With r2SCAN+rVV10, we obtain for the reaction O-H* + InMe3 → O-InMe2* + CH4 (first ligand exchange) on bixbyite-structure Y2O3(111) surface hydroxylated with 3.1 bridge-bonded OH per nm² (surface supercell of 1.94 nm²) a length of the new In-O bond in the product of 2.21 Å.